Simulation summary

* Mn2VGa (Fm-3m): r²SCAN negative of the reaction energy for N2 uptake 4.09 eV per molecule, first-step gravimetric N2 capacity 6.1 %